Calculated properties

Compound; Space group; System; Method; Remark; Result
3R-copper aluminum oxide; -; -; DD-RSH-CAM; -; "theoretical width of the largest electronic gap close to EF 4.428 eV; theoretical E_gap (HOMO-LUMO) 4.428 eV"
InSrN; P4/nmm, #129; -; r²SCAN; -; "lattice parameter a 3.883 Å; unit-cell edge length c 8.316 Å; mass density 5.734 g/cm^3; mean NN distance 2.233 Å; average nearest-neighbor distance for indium atoms 2.072 Å"
(100) InAu₂ surface; Cmc2₁, #36; 6.6 Å film; HSE; doubtful: the cells may differ in a second way, such as a distortion that only some of them made, so their differences needn't come from the stated change; workfunction 4.4 eV
Zr4FeGa; P4/mcc; -; GGA-PBEsol; without LO-TO splitting; highest phonon wavenumber at q = 0 (without LO–TO splitting) 240 cm-1
Mg3Au2In; Pmc21; (110) surface, 4.0 Å film; GGA-PBEsol; -; workfunction 3.8 eV
Ni₂CaO₅; Pmmn, #59; -; HSE; -; magnetization M 0.2 Bohr magnetons per atom
(001) Cu₅Pt₄ surface; I4/mmm, #139; 5.7 Å film; GGA-PBEsol; -; workfunction 5.4 eV
(101̄0) FeMg₂BaH₈ surface; P3̄m1, #164; 11.7 Å film; HSE; -; E_vac − E_CBM 1.6 eV
NbSr₂O₄; I4/mmm, #139; In_{Nb}, 1 in 5; r2SCAN+rVV10; -; DOS near EF (about ±0.4 eV) 0.259 states/eV per atom
Hg2Zn3S4Se; I-4m2; -; Stillinger-Weber (force field); without LO-TO splitting; highest phonon wavenumber at q = 0 (without LO–TO splitting) 440 cm-1
Cu2CdSiSSe3; Cm; (010) surface, 8.0 Å film; HSE; -; specific surface energy 0.5 J m-2
BeTi; Pm-3m; Cu substituting for Ti, 1 in 32; SOGGA11; doubtful; substitution energy 0.8 eV
Sn₃AsTe₂; -; (110) thin film, about 12 Å thick (on the ordered crystal's own axes); r²SCAN; -; workfunction 4.4 eV
(010) AlGa₃InSb₅ surface; Cm, #8; 8.8 Å film; HSE; -; valence band maximum below the vacuum level 5.0 eV
B4P2AsSb; P-4m2; Te substituting for As, 1 in 8; r²SCAN; -; "lattice parameter a 3.379 Å; unit-cell edge length c 9.626 Å; avg. dopant–NN distance (4 neighbors) 2.227 Å; change in average atomic volume 0.911 %"
Al₃Ga₄Ba; P4/mmm, #123; Hg_{Al} (8-fold site), 1 in 12; LDA; -; DOS near EF (about ±0.4 eV) 0.306 states/eV per atom
SnNi₂Sb; -; (010) thin film, about 10 Å thick (on the ordered crystal's own axes), with In for the outermost Sn; HSE; -; theoretical band-gap energy 0.0 eV
AgZr₂Hf; -; (110) thin film, about 9 Å thick, with Ti for the outermost Zr; HISS; -; theoretical band-gap energy 0.0 eV
AuNbTa; Ima2, #46; -; MACE-MPA-0 (machine-learned potential); -; heat of formation 0.1 eV per atom
AgCu4AuSn2; Amm2; neutral Sn-on-Cu antisite (site 1 of 2), 32-atom cell, from the pure elements; GGA-PBEsol; -; E_form 1.2 eV
Al₂Ga₂P₃As; C2, #5; -; DD-RSH-CAM; -; "theoretical width of the largest electronic gap close to EF 2.124 eV; theoretical E_gap (HOMO-LUMO) 2.124 eV"
Zn₅AuSr₂; P2₁/m, #11; -; HSE; -; DOS near EF (about ±0.4 eV) 0.433 states/eV per atom
(100) IrFe₂ surface; C2/m, #12; 8.3 Å film; HSE; -; theoretical band-gap energy 0.0 eV
Al₇Co₂Fe₂; C2/m, #12; -; r²SCAN; -; "DOS near EF (about ±0.4 eV) 0.361 states/eV per atom; spin polarization near EF -29.41 %; maximum local spin moment 2.050 μ_B"